Computed values

hybrid DFT (HSE06) run on K₂InAlSe₄ (potassium indium aluminum selenide) [I4̄, #82] finished: computed Eg = 2.89 eV
hybrid DFT (HSE06) run on NaTbCl₄ (sodium terbium chloride) [P1̄, #2] (remark: 4f levels left out) finished: computed Eg = 5.85 eV
DFT-PBEsol run on intermetallic MgTa₂Ni₉ [P3̄m1, #164] finished: mean atomic volume = 11.8 Å3/atom
DFT (r2SCAN) run on intermetallic Ba₃In₂Sn₂ [P4₂/mnm, #136] finished: mean atomic volume = 39.5 Å3/atom
r2SCAN+rVV10 run on RbCa₂InI₆ (rubidium calcium indium iodide) [Pmn2₁, #31] finished: magnetic moment per atom = 0.00 μ_B/atom
r2SCAN+U run on Ac4NiMn2PdO12 [R-3] finished: mean atomic volume = 12.6 Å3/atom
DFT (r2SCAN) run on ZnMn₂O₃ (zinc manganese oxide) [Cmc2₁, #36] finished: magnetic moment per atom = 0.00 μ_B/atom
PBEsol+DMFT at 600 K with a fixed double counting run on Mn3Fe3Si2P [P-62m], double counting: fixed, kelvin: 600 finished: minimum of the magnetic-ion character at the VBM and at the CBM (DMFT, 0 if gapless or if the gap is set by a wide band) = 0.0 %